Calculated properties

## monoclinic HfO₂ (space group P2₁/c), F(O)–Sn(Hf) complex, charge -1, on the O site with 3 Hf at 2.04 to 2.14 Å
r2SCAN meta-GGA results
Bader charge of Hf (mean over 2 atoms 3.4 Å from the defect's centre): 2.63 e
Bader charge of O (mean over 2 atoms 3.4 Å from the defect's centre): -1.35 e
Bader charge of O (one atom 3.5 Å from the defect's centre): -1.30 e
Bader charge of O (one atom 3.6 Å from the defect's centre, the lower in value of 2 sorts there): -1.36 e
Bader charge of O (one atom 3.6 Å from the defect's centre, the higher in value of 2 sorts there): -1.30 e
Bader charge of O (one atom 4.5 Å from the defect's centre): -1.35 e